Computed values

[DFT-HSE06] AlN (aluminum nitride), (Hf_Al–Zr_Al) defect complex, charge -1, spin 1/2, about Cs symmetry, nucleus: Al with 4 N at 1.87 to 1.89 Å, 2.82 Å from the atom with the most spin, mean of 2 alike (remark: the isotropic part lacks core polarization): smallest-magnitude principal value of the ²⁷Al hyperfine tensor = -1.63 MHz, intermediate-magnitude principal component of A(²⁷Al) = -2.47 MHz, largest-magnitude principal component of A(²⁷Al) = 4.99 MHz
[DFT-HSE06] sapphire (aluminum oxide), point defect Pd_Al, charge -2, spin 1/2, about C1 symmetry, nucleus: Al with 6 O at 1.82 to 2.07 Å, 2.8 Å from the atom with the most spin (remark: the isotropic part lacks core polarization): smallest-magnitude principal value of the ²⁷Al hyperfine tensor = -1.90 MHz, intermediate-magnitude principal component of A(²⁷Al) = -4.14 MHz, largest-magnitude principal component of A(²⁷Al) = -4.27 MHz